zinc-blende Si0.5Ge0.5 in F-43m, missing Si atom adjacent to P at the Ge position (v_Si–P_Ge), an ordered alloy, charge 0, spin 1/2, about Cs symmetry, nucleus: Ge with 4 Si at 2.40 to 2.41 Å, 3.99 Å from the atom with the most spin, mean of 2 alike
functional: HSE06
net unpaired spin inside the atomic Voronoi polyhedron: 0.037 electrons
net s-electron spin within the atom's projector augmented-wave sphere: 0.003 electrons
N_p↑ − N_p↓ in the atom's PAW sphere: 0.020 electrons
d-orbital spin population in the atom's PAW sphere: 0.001 electrons

wurtzite AlN doped with 33.3% Y on the cation sites, single-domain (0001) epitaxial film, -1% biaxial strain, alloy modeled by one Al32Y16N48 SQS
functional: r2SCAN+rVV10
remark: not checked against measurements
C11: 259 GPa
C12: 138 GPa
C13: 127 GPa
C33: 240 GPa
C44: 68 GPa

oxidative attack of peracetic acid on the Si–Ge bond of Si(GeH3)2(OH)–GeH3 (a cluster mimicking SiGe) in aqueous medium, 3 additional H2O treated explicitly, etchant at 1 mol dm⁻³, oxidation in one elementary step as an alternative to the lowest route found
functional: ωB97M-V/C-PCM//B3LYP-D4
remark: this method missed its lab check; ωB97M-V's barriers for Ge and SiGe are far above those from measured etch rates
Gibbs energy of activation at 25 °C taken as the largest increase from the reactants or any preceding minimum: 109.3 kJ/mol

pristine Mo(110), C atom (bonded to H and 2 C, and to Mo of the surface; one of 4 alike) of intact adsorbed MgCp2, adsorbate coverage of 0.89 per nm²
functional: RPBE ΔSCF on r2SCAN+rVV10 geometries
remark: not checked against measurements; partly dissociated, with a bond stretched by over 18%
core-level C 1s binding-energy shift (relative to C bonded to H, 2 C and Mg in gaseous MgCp2, after adding the adsorbate-free surface's work function): -1.63 eV

α-cristobalite SiO2(101) slab with single (Q3) silanols at a coverage of 4.9 nm⁻², Al atom (in C4H10Al; bonded to 2 C, and to 2 O of the surface) of the adsorbed product of the step O-H* + AlEt3 → O-AlEt2* + C2H6, adsorbate coverage of 0.61 per nm²
functional: r2SCAN ΔSCF on r2SCAN+rVV10 geometries
remark: its lab check passed, but had no case like this; its calibration, in a metal, may not carry over; the product may have lower forms
binding energy E_b of the aluminum 2p3/2 level with respect to the vacuum level of the surface without adsorbates (calibrated to one measured line): 78.65 eV

Cu_Ni at the Σ5(310)[001] STGB in NiAl (CsCl structure), with 1.29 solute atoms per square nanometre
functional: r²SCAN
remark: not checked against measurements
E_seg at the most stable site vs. the same site type in bulk NiAl (negative if bound): -0.26 eV

zinc-blende InP in F-43m, Sb on In's site, neutral, 1e20 defects/cm³
functional: r2SCAN + T-matrix and Boltzmann transport
remark: this method missed its lab check
phonon thermal conductivity k_ph at 300 K for a Casimir length of 20 nm: 3.56 W/(m K)
phonon thermal conductivity k_ph at 300 K for a Casimir length of 100 nm: 7.04 W/(m K)
phonon thermal conductivity k_ph at 300 K for a Casimir length of 1000 nm: 11.3 W/(m K)

gas-phase dissociative electron attachment e⁻ + TaCl4(SMe) → TaCl3(SMe) + Cl⁻
functional: r2SCAN-D4//ωB97X-D3(BJ)
remark: not checked against measurements
thermochemical threshold at 0 K: 0.17 eV